r2SCAN+rVV10 run on In5GaAs2P4 in P1 finished: mixing energy relative to Ga3AsP2 and In3AsP2 in the Cc structure = 9.616 meV atom⁻¹